DFT results

A Zn atom (neighbours O at 1.87, 1.89, 2.09 and 2.12 Å; nearest metal In at 2.93 Å; 2.89 Å from the defect) at interstitial H (charge +1; as a hydroxyl; nearest metals In at 2.8 Å, Zn at 2.9 Å, In at 3.0 Å, Zn at 3.0 Å and In at 3.1 Å) in low-density amorphous InGaZnO₄ (5.24 g/cm³) was studied in LAK on r²SCAN geometries (remark: such values missed their lab check; a learned potential made the glass; includes a lasting rearrangement of the glass; the sign means little, as η is near 1), where its electric quadrupole interaction constant C_Q(⁶⁷Zn) equals -31.7 MHz and its ηQ equals 0.91.